Ag3Al4GaLa2 (P-4m2), V_La^{0} center, vs. pure elements, 30 atoms/cell by PET-OMat-S (machine-learned potential) → formation energy 3.56 eV
S3SbY (P21/m) by HISS → electron effective mass m* 0.70 m0
Se6TaTiZr, Co_Ti center in a sheet, site fraction 1/4 by DFT-r2SCAN → workfunction 5.17 eV
Ag6Pd7 (R-3m) by DFT-PBEsol → K0 147 GPa
Al2LaSi2 (P-3m1), V_Si^{0} center, supercell of 45 atoms by DFT-PBEsol → electronic DOS in a window of about ±0.4 eV centered on the Fermi energy 0.399 states/eV per atom
Al2As5B2Ga (R3m), (11-20) surface, 3.8 Å thick layer by rev-vdW-DF2 → CBM depth below vacuum 4.20 eV
In2S2Se (C2/c) by DFT-HSE06 → formation energy -0.62 eV per atom
CaLaO6Ti2 (R32), V_Ti^{0} center, vs. pure elements, 40 atoms/cell by OFR2 (remark: doubtful: it includes the strain energy of another functional's geometry) → formation energy 3.69 eV
Co2Hf3Rh (P4/mmm), (110) surface, 8.9 Å thick layer by DFT-PBEsol → net magnetization 0.03 Bohr magnetons per atom
AlCu4, thin film exposing the (110) face, approximately 12 Å thick, {210} in cubic notation, with nickel replacing the outermost copper by optPBE-vdW → electronic DOS in a window of about ±0.2 eV centered on the Fermi energy 0.420 states/eV per atom
Ag2AsBa2Sb (P-6m2), (11-20) surface, 9.4 Å thick layer by DFT-HSE06 → computed direct gap Eg,dir 1.028 eV
CeH2O6P2 (P-3m1), freestanding sheet, 3L by DFT-PBEsol → computed electronic band gap 1.62 eV
Au2RhSc (I4/mmm) by PBEsol+DMFT → largest persistent d-electron local moment in the paramagnet 0.052 μ_B, largest instantaneous d-electron local moment 1.133 μ_B, effective mass enhancement 1.065
CdHgS2, thin film exposing the (100) face, approximately 10 Å thick, {110} in cubic notation, with tellurium replacing the outermost sulfur by sX-LDA → CBM depth below vacuum 4.37 eV
Al3InSbTe3 (Immm) by DFT-r2SCAN → formation energy -0.20 eV per atom
RbAgHgTe2 (C2/m) by mBEEF → harmonic average of the effective mass of holes over crystal directions 0.203 m0